Simulation summary

At the HSE06 on r2SCAN+rVV10 geometries level, layered hexagonal phase of ZnO with a calcium cation fraction of 8.33%, constrained to stay flat (epitaxially strained to the (0001) plane of the wurtzite phase at -2% biaxial strain, single Zn44Ca4O48 SQS) (remark: not checked against measurements) shows a highest filled level relative to the wurtzite film's (aligned at the anions) of 0.07 eV and a lowest empty level relative to the wurtzite film's (aligned at the anions) of 0.06 eV.